Simulation summary

According to r2SCAN, CaNb4O11 (P6_322) has a maximum phonon frequency of 889 cm^-1, a ⟨ωph⟩ of 367 cm^-1, a Debye temperature from the mean lattice vibrational frequency of 704 K, a maximum phonon gap of 60 cm^-1, a zero-point energy of 68.2 meV atom⁻¹ and a mass-specific isochoric heat capacity at 298 K of 0.514 kJ/(kg K).

At the r2SCAN level, antiperovskite Ca3PN (Pnma) shows a mean energy of the longitudinal polar phonons of 46 meV.

At the r2SCAN level, Ag2HfF6 (P-62m) (remark: signs depend on the cell's orientation) shows an electrooptic constant r11 of 1.68 pm/V.

At the r2SCAN level, MgAgZn4 (F-43m) shows a Tc (μ* = 0.10) of 0.34 K and a Tc (μ* = 0.16) of 0.00 K.